Calculated properties

Within r2SCAN, a suspended 1.52 nm diameter [100]-oriented nanowire of cubic Os1 Si1 in No. 221 (modeled as a periodic Os$_{21}$Si$_{21}$ cell of 42 atoms) is found to have a broken-bond fraction of the ideal bulk-truncated structure (bulk bonds ≤ 3.05 Å) of 17 % and a ratio of undercoordinated to total atoms N$_{uc}$/N$_{tot}$ for the ideal bulk truncation of 57 %.